DFT results

* a-InGaZnO4 obtained at a quenching rate of 270 K ps⁻¹, O atom (bonded to 2 In, 1 Ga and 1 Zn at 1.96 to 2.23 Å), defect-free, quenched sample 7: r2SCAN with semicore states (remark: such values missed their lab check; a learned potential made the glass) ¹⁷O quadrupole coupling constant (C_Q) -4.12 MHz
* a-InGaO (In:Ga = 1:5), O atom (bonded to 1 In and 3 Ga; to 1 In and 2 Ga without the defect; 2.53 Å from the defect) at an O vacancy holding one H (charge -1; as H on metal; the missing O was bonded to 3 Ga; nearest metals Ga at 2.1 Å, Ga at 2.2 Å, Ga at 2.3 Å, Ga at 3.1 Å and Ga at 3.7 Å): LAK on r2SCAN geometries (remark: such values missed their lab check; a learned potential made the glass; metals trap two of the electrons, and in HSE06 such forms are almost never as stable as charge +1; includes a lasting rearrangement of the glass) ¹⁷O quadrupole coupling constant (C_Q) 3.99 MHz
* amorphous In-Zn oxide (In:Zn = 1:1), O atom (bonded to 4 In; 2.59 Å from the defect) at an O vacancy (charge +2; the missing O was bonded to 4 In; nearest metals In at 2.3 Å, In at 2.3 Å, In at 2.3 Å, In at 2.5 Å and In at 3.3 Å): HSE06 on r2SCAN geometries (remark: such values missed their lab check; a learned potential made the glass; the structure isn't a minimum in HSE06; includes a lasting rearrangement of the glass) ¹⁷O quadrupole coupling constant (C_Q) 4.38 MHz
* amorphous In-Ga-Zn-O (In:Ga:Zn = 5:1:6), O atom (bonded to 4 Zn; 3.45 Å from the defect) at interstitial H (charge -1; as a hydroxyl; nearest metals Zn at 2.3 Å, In at 2.6 Å, In at 2.8 Å, Zn at 2.9 Å and In at 2.9 Å): HSE06 on r2SCAN geometries (remark: such values missed their lab check; a learned potential made the glass; it may ionize in a larger cell; metals trap two of the electrons, and in HSE06 such forms are almost never as stable as charge +1) ¹⁷O quadrupole coupling constant (C_Q) 3.11 MHz
* a-InGaO (In:Ga = 3:1), O atom (bonded to 4 In; 3.29 Å from the defect) at interstitial H (charge +1; as a hydroxyl; nearest metals In at 2.5 Å, In at 2.6 Å, In at 2.8 Å, In at 2.9 Å and In at 2.9 Å): r2SCAN (remark: such values missed their lab check; a learned potential made the glass) ¹⁷O quadrupole coupling constant (C_Q) 3.28 MHz, EFG asymmetry parameter η 0.31
* amorphous In-Ga-Zn oxide (In:Ga:Zn = 3:1:2), O atom (bonded to 3 In; 3.48 Å from the defect) at interstitial H (charge +1; as a hydroxyl; nearest metals Zn at 2.5 Å, Ga at 2.5 Å, In at 2.6 Å, In at 2.8 Å and In at 2.9 Å): LAK on r2SCAN geometries (remark: such values missed their lab check; a learned potential made the glass) ¹⁷O quadrupole coupling constant (C_Q) 3.51 MHz
* a-InZnO (In:Zn = 5:1), O atom (bonded to 4 In; 2.73 Å from the defect) at interstitial H (charge -1; as H on metal; nearest metals In at 1.9 Å, In at 2.3 Å, Zn at 2.6 Å, Zn at 2.9 Å and In at 3.2 Å): LAK on r2SCAN geometries (remark: such values missed their lab check; a learned potential made the glass; usually not the lowest form at this charge) ¹⁷O quadrupole coupling constant (C_Q) -1.72 MHz
* amorphous In-Ga-Zn-O (In:Ga:Zn = 1:1:2), O atom (bonded to 1 In and 2 Ga; 3.03 Å from the defect) at an O vacancy holding one H (charge -1; as H on metal; the missing O was bonded to 2 Ga and 1 Zn; nearest metals Ga at 1.6 Å, Zn at 2.0 Å, In at 3.0 Å, Zn at 3.2 Å and Zn at 3.4 Å): LAK on r2SCAN geometries (remark: such values missed their lab check; a learned potential made the glass; it may ionize in a larger cell; metals trap two of the electrons, and in HSE06 such forms are almost never as stable as charge +1; includes a lasting rearrangement of the glass) ¹⁷O quadrupole coupling constant (C_Q) 5.45 MHz
* amorphous In-Ga-Zn-O (In:Ga:Zn = 2:1:2), O atom (bonded to 1 In and 2 Zn; to 1 In and 3 Zn without the defect; 2.87 Å from the defect) at interstitial H (charge -1; as H on metal; nearest metals Zn at 1.6 Å, In at 2.1 Å, Zn at 2.5 Å, Ga at 2.5 Å and Zn at 3.2 Å): HSE06 on r2SCAN geometries (remark: such values missed their lab check; a learned potential made the glass; usually not the lowest form at this charge; includes a lasting rearrangement of the glass; the sign means little, as η is near 1) ¹⁷O quadrupole coupling constant (C_Q) -3.00 MHz